* V4FeNi5 (space group P4/mmm): r²SCAN ρλ along the worst axis 25.0 ×10⁻¹⁶ Ω m²
* rhombohedral UY$_{3}$Rb$_{4}$Se$_{8}$ (space group R$\bar{3}$m): r2SCAN+rVV10 electron eff. mass (ab plane) 0.44 m0, m$_{e}$* along c 0.76 m0